Computed values

| Formula | Symmetry | Functional | Remark | Result |
|---|---|---|---|---|
| TiMo2Al | Fm-3m | r2SCAN | the magnetic order is undecided | maximum on-site magnetic moment 0.26 Bohr magnetons; saturation magnetisation μ_0M_s 0.18 T; modulus of the electron spin polarization P(EF) 12 %; ferromagnetic stabilization energy relative to the lowest competing magnetic order 1 meV per magnetic atom |
| Cu3SbTe4 | I-42m | r2SCAN+rVV10 | another defect is cheaper | energy cost of the most favourable interchange of two atoms of different species 1.23 eV |
| La2ThO5 | R-3m | r2SCAN | - | mass density 7.77 g/cc; energy relative to competing phases 4 meV/atom; cohesive energy 7.37 eV atom⁻¹ |
| CsSr3Ni8Ge2As6 | P4/mmm | r2SCAN | - | surface energy γ of the lowest-energy face in its most stable termination 0.22 J/m2; work function Φ for the most stable facet and termination 2.01 eV |
| ThPd5Cd2 | Pbam | r2SCAN | - | modulus of rigidity 20 GPa; Young's modulus 56 GPa |
| ZnNiP2S6(001) | C2 | r2SCAN+rVV10 | - | surface energy σ 0.1 J/m2 |
| Ba4O(O2)3 | P4mm | PBE0 | - | magnetization M 0.0 μB per atom |
| YZr3N4(10-10) | P63/mmc | r2SCAN | - | surface energy σ 1.8 J/m2 |